interstitial H near the GeO2/Ge(111) interface (2.2 Å into the amorphous GeO2 from interface 1, bonded to 1 O at charge +1, bonded to 1 O at charge -1, Fermi level at the VBM of Ge, against H2 molecules) was studied in hybrid DFT (HSE06) (remark: one site in one model; the H stays a proton, with its electrons on the stack's own atoms; not checked against measurements), where its E_form(q = 0) equals 0.53 eV.
the reaction Ti(N(CH3)2)4(g) + 2 SiH3CH3(g) → TiSi2(s) + 2 HN(CH3)2(g) + 2 CH3NCH2(g) + 2 H2(g) + 2 CH4(g) was studied in rev-vdW-DF2 (remark: this method missed its lab check, putting depositions too far uphill), where its ΔE_rxn (electronic) equals 1.62 eV, its free energy change of the reaction at 200 °C, 1 bar of each gas equals -1.49 eV, its free energy change of the reaction at 300 °C, 1 bar of each gas equals -2.11 eV and its free energy change of the reaction at 400 °C, 1 bar of each gas equals -2.73 eV.
Within r2SCAN+rVV10, the etch step *Re + *O → ReO(g) (the Re is an adatom, and takes O from the terrace) on Re(0001) with 1.0 O per nm² on its terrace (1.05 nm² cell) (remark: not checked against measurements) is found to have a reaction barrier of 1.66 eV and an E_TS − E_intermediate for the reverse step of 0.64 eV.
An O atom (bonded to 2 In and 2 Zn; 3.05 Å from the defect) at interstitial H (charge +1; as a hydroxyl; nearest metals In at 2.4 Å, Zn at 2.5 Å, Zn at 2.6 Å, In at 2.6 Å and In at 2.6 Å) in a-In–Ga–Zn–O with cation ratio In:Ga:Zn = 3:1:1 was studied in LAK on r2SCAN geometries (remark: such values missed their lab check; a learned potential made the glass; the sign means little, as η is near 1), where its ¹⁷O QCC (C_Q) equals 1.94 MHz.
the NH3-mediated oxidation of the Si-H linkage of cluster SiH(GeH3)2-H (SiGe model) by H2O2 in H2O (3 more explicit waters, c(etchant) = 1 mol/L, etchant preassembled, oxidation in multiple steps) was studied in r2SCAN-D4/SMD//B3LYP-D4 (remark: this method missed its lab check), where its reactant-complex free energy at 25 °C, referenced to the free reactants equals 27.6 kJ mol⁻¹, its ΔG_TS1 referenced to the separate reactants (Si–O bond making and H transfer, T = 25 °C) equals 52.2 kJ mol⁻¹, its Gibbs free energy of the intermediate (adduct) relative to the separated reactants at 25 °C equals 42.9 kJ mol⁻¹, its G_rel of TS2 (H–O formation, Si–H and O–O scission, 25 °C, zero at isolated reactants) equals 66.6 kJ mol⁻¹ and its G_rel of the product complex (25 °C, reference: infinitely separated reactants) equals -390.6 kJ mol⁻¹.
Within r2SCAN on HSE06 geometries, a Cr_Al center in α-aluminum oxide (R-3c, No. 167) (charge -2, spin 5/2, about C3 symmetry, nucleus: Cr with 3 O at 2.01 Å, part of the defect and with the most spin) (remark: not checked against measurements) is found to have a ⁵³Cr quadrupolar coupling constant C_Q of -34.9 MHz.
Within r2SCAN with HSE06 band edges, Mo on Mg's site in MgZnO2 (Pmc21) (an ordered alloy, in the growth that favours it most, with chemical potentials relative to the elements of -0.15 eV for Mo and -2.72 eV for Mg) (remark: the host itself is unstable; the chemical potentials are unsure; an unsure finite-size correction; not checked against measurements) is found to have a formation energy at the VBM for charge state +4 of -5.88 eV, a formation energy at the VBM for charge state +3 of -5.14 eV, a formation energy at the VBM for charge state +2 of -3.83 eV and a formation energy with the Fermi level at midgap of 0.04 eV.
Within DD-RSH-CAM, a Ce_Mo center in 2H-molybdenum diselenide (remark: not checked against measurements) is found to have a zero-phonon energy for electron capture at a centre of charge -1 of 0.72 eV, a d_FC (electron capture, initial charge state -1) of 0.06 eV, an emission maximum assuming radiative electron capture by a center of charge -1 of 0.66 eV and a 300 K emission peak width (FWHM) for capture of a CBM electron by the -1 charge state of 0.13 eV.
Within ωB97X-D3(BJ), the pre-reaction complex of the gas-phase protolysis RuCl4 + HN(CH3)2 → Ru(N(CH3)2)Cl3 + HCl (multiplicity = 1) (remark: a ground state's spin is unsure; spin-contaminated) is found to have a ΔS with respect to the free reactants at 298 K and 1 bar of -172.0 J/(mol K).
The band of the antisymmetric deformation of CH3 bonded to N (12 modes per cell) at the reacting site after the step Hf-O-H* + Hf(NMe2)4 → Hf-O-Hf(NMe2)3* + HNMe2 (earlier: HfCl4 binds at O-H and loses Cl as HCl, then H2O replaces the grafted group's Cl with OH, releasing HCl (three times)) on α-cristobalite SiO2(101) surface with 4.9 single silanol groups per nm² (supercell cross-section 1.6 nm²) was studied in rev-vdW-DF2 (remark: such values missed their lab check in r2SCAN+rVV10; the product may have lower forms), where its intensity-weighted harmonic frequency ΣI_iω_i/ΣI_i equals 1438 1/cm.
Within rev-vdW-DF2//r2SCAN+rVV10, the ligand transfer F* + BBr3 → Br* + BFBr2, which hands Br to a top Zr atom (originally bonded to 6 F) on β-ZrF4(-111) (1.80 nm² cell) (remark: not checked against measurements) is found to have a pre-reaction adsorption energy, negative for a bound state of -0.40 eV, a ΔE_rxn (separated reactants → separated products) of -0.34 eV, a ΔE_rxn (separated reactants → adsorbed products, before desorption) of -0.71 eV and a product desorption energy of 0.37 eV.
Ni(PF3)4(a) → Ni(PF3)3(a) + PF3(a) at the Si-terminated NiSi2(111) surface was studied in harmonic transition-state theory on r2SCAN+rVV10//rev-vdW-DF2 (remark: the same calculation in rev-vdW-DF2 missed its lab check on barriers; only an estimate, as no saddle converged), where its log10 of the reaction probability per incident gas molecule at 300 °C equals -12.4.
Within r2SCAN+rVV10, the etch step (*Si)CH3 + H(g) → *Si• + CH4(g) (H• breaking the last C-Si back bond, from the C side; once the site has reacted with 2 H2) on H-terminated 4H-SiC(000-1) (one H per surface C atom) (supercell cross-section 0.98 nm²) (remark: on the hexagonally stacked one of this polytype's two terraces) is found to have a C-H distance at the transition state (a bond that the reaction forms) of 1.73 Å, a scissile C–Si bond length in the transition structure of 2.18 Å and a lower bound on the imaginary frequency of the transition state of 937 1/cm.
Within DFT (r2SCAN), Se-site-doped ZnSe (F-43m) with 6.9×10²⁰ Sb atoms per cm³ (3.12% of that sublattice) (neutral dopants in a periodic supercell, lattice constants fixed at the undoped r2SCAN values, -43m site symmetry, without SOC) (remark: not checked against measurements) is found to have a calculated undoped band-gap energy E_g0 of 1.851 eV.
Within LAK on r2SCAN geometries, a Zn atom (neighbours O at 1.89, 2.01, 2.02 and 2.03 Å; nearest metal Zn at 2.72 Å; 2.65 Å from the defect) at an O vacancy (charge +2; the missing O was bonded to 1 In and 3 Zn; nearest metals Zn at 1.9 Å, Zn at 2.3 Å, In at 2.3 Å, Zn at 2.6 Å and Zn at 2.9 Å) in amorphous In-Zn oxide (In:Zn = 1:2) (remark: such values missed their lab check; a learned potential made the glass) is found to have a nuclear quadrupole coupling constant C_Q of ⁶⁷Zn of 32.7 MHz and a quadrupole asymmetry parameter η of 0.44.
Within HSE06 on r2SCAN geometries, an O atom (bonded to 1 Ga and 2 Zn; 1.67 Å from the defect) at interstitial H (charge +1; as a hydroxyl; nearest metals Zn at 2.5 Å, Ga at 2.5 Å, Zn at 2.5 Å, Zn at 2.6 Å and Zn at 2.7 Å) in amorphous Ga-Zn-O with Ga:Zn = 1:5 (remark: such values missed their lab check; a learned potential made the glass) is found to have a ¹⁷O QCC (C_Q) of 4.49 MHz.